Simulation summary

formula & symmetry & system & theory & result & measured \\
\hline
SrIn & R3̄m & initially CuPt-type & HSE06 & C44 19.54 GPa; total-energy difference E − E_R3̄m 143.9 meV per atom & - \\
Mg₂TiO₄ (dimagnesium titanate) & P3̄m1 & - & PBEsol & crystallographic density D_x 3.370 g/cm^3; nearest-neighbor distance averaged over all atoms 1.886 angstrom; lattice parameter a 5.996 angstrom; c 5.080 angstrom; average distance from the Ti site to its 4 nearest neighbors 1.824 angstrom & Mg2TiO4 (Fd-3m): density = 3.52 g/cm³ (single crystal, synthetic octahedral crystals, specific gravity) \\